## C2 Ga2 Hf1 Nb3 [P3m1, No. 156]
r²SCAN results
electron occupation of the 4p subshell per gallium atom: 2.1
E<sub>F</sub>-referenced center of mass of the occupied Ga 4p partial DOS: -2.89 eV
electron occupation of the 2p subshell per carbon atom: 3.2
E<sub>F</sub>-referenced center of mass of the occupied C 2p partial DOS: -4.52 eV

## As2 Co1 Sc3 [Pnma, No. 62]
r²SCAN results
electron occupation of the 4p subshell per arsenic atom: 4.0
E<sub>F</sub>-referenced center of mass of the occupied As 4p partial DOS: -3.97 eV

## Au2 P2 S6 [C2/m, No. 12]
r2SCAN+rVV10 results
density of states at the Fermi energy: 0.13 per eV per atom

## La5 Ru1 Sn2 [Pbam, No. 55]
r²SCAN results
electron occupation of the 5d subshell per lanthanum atom: 2.1
E<sub>F</sub>-referenced center of mass of the occupied La 5d partial DOS: -1.62 eV
electron occupation of the 4f subshell per lanthanum atom: 0.2
E<sub>F</sub>-referenced center of mass of the occupied La 4f partial DOS: -1.41 eV
electron occupation of the 4d subshell per ruthenium atom: 7.4
E<sub>F</sub>-referenced center of mass of the occupied Ru 4d partial DOS: -2.11 eV

## Au2 Ca1 Sr1 [P4/mmm, No. 123]
r²SCAN results
electron occupation of the 5d subshell per gold atom: 9.9
E<sub>F</sub>-referenced center of mass of the occupied Au 5d partial DOS: -4.71 eV

## Be13 U1 [Fm-3c, No. 226]
r²SCAN results
Fermi-level DOS projected onto U 6d orbitals (per eV per U atom): 0.43
Fermi-level DOS projected onto U 5f orbitals (per eV per U atom): 1.04

## Ag2 La5 Ru1 [Pbam, No. 55]
r²SCAN results
spectral width of the hyperbolic regime: 0.00 eV
⟨ε<sub>2</sub>^inter⟩ (800–2500 nm): 43

## Ca1 O9 Ti4 [P4/n, No. 85]
r²SCAN results
11 component of the elastic stiffness tensor in Voigt notation: 190 GPa
12 component of the elastic stiffness tensor in Voigt notation: 4.7 GPa
13 component of the elastic stiffness tensor in Voigt notation: 8.3 GPa
33 component of the elastic stiffness tensor in Voigt notation: 39.8 GPa
44 component of the elastic stiffness tensor in Voigt notation: 28.7 GPa
66 component of the elastic stiffness tensor in Voigt notation: 79.2 GPa

## C<sub>12</sub>H<sub>30</sub>IKN<sub>6</sub>O<sub>6</sub> [R-3, No. 148]
r2SCAN+rVV10 results
K-site V<sub>zz</sub>: -4.95 ×10²¹ V/m²
asymmetry parameter of the electric field gradient at K: 0.00
magnitude of C<sub>Q</sub>(K): 7.21 MHz
highest nuclear quadrupole resonance frequency of potassium: 3.61 MHz
O-site V<sub>zz</sub>: 15.7 ×10²¹ V/m²
asymmetry parameter of the electric field gradient at O: 0.81

## TaAu5 [P4/mmm]
r²SCAN results
L* value: 81
CIE a*: 8
CIELAB yellow-blue coordinate b*: 12
metric chroma C*<sub>ab</sub>: 15

## Tl2MgNiF6 [Fm-3m]
HSE results
computed E<sub>g</sub> (direct): 4.72 eV
computed band-gap energy (incl. SOC): 4.66 eV

## KSrAsO<sub>4</sub>·8H<sub>2</sub>O [I4<sub>1</sub>md, No. 109]
r2SCAN + SOC results
VB spin splitting: 0.00 meV
conduction band spin-splitting energy: 0.00 meV

## Ag1 Ba1 Pu1 Te3 [Cmcm, No. 63]
r2SCAN+rVV10 results
300 K effective density of valence-band states N<sub>V</sub>: 6.3e+18 cm^-3
separation of the two highest valence bands in the VBM spin channel: 0.28 eV
absolute VBM↑–VBM↓ separation: 0.62 eV

## LaAu3Bi [Cmcm]
r²SCAN results
density of states at the Fermi energy: 0.48 per eV per atom

## Ag2 Au5 Ga1 [Pbam, No. 55]
r²SCAN results
average Bader volume of Ag: 15.3 Å³
average Bader volume of Au: 19.1 Å³
average Bader volume of Ga: 12.3 Å³

## Pd1 Pt2 Pu1 [P4/mmm, No. 123]
r²SCAN results
reflectivity at 450 nm: 54 %
reflectivity at 550 nm: 56 %
reflectivity at 633 nm: 53 %
reflectivity at 650 nm: 52 %